Fm-3m Cu(100) on I41/a BaWO4(001) was studied in r2SCAN+rVV10 (remark: this method failed a lab check: work of separation), where its separation work equals 0.71 J/m^2.
P63/mmc BN(0001) on Fm-3m TaC(100) was studied in r2SCAN+rVV10 (remark: this method missed its lab check), where its zero-frequency relative permittivity of the film's bulk crystal in the out-of-plane direction equals 3.34 and its high-frequency relative permittivity ε_∞ of the film's bulk crystal along the interface normal equals 2.77.
Within r2SCAN+rVV10 with HSE06 band edges, tetragonal HgI2(001) on a tetragonal InGaAs2(100) [zincblende (110)] substrate is found to have a valence band lineup (HgI2 measured from InGaAs2) of -1.29 eV and a conduction band lineup (HgI2 measured from InGaAs2) of -0.08 eV.
a tetragonal CuInS2(110)/tetragonal ZnSiAs2(110) stack was studied in r2SCAN+rVV10, where its separation work equals 1.55 J/m^2, its shortest interatomic distance across the interface equals 2.21 Å and its interfacial dipole step Δ_dip equals -0.07 eV.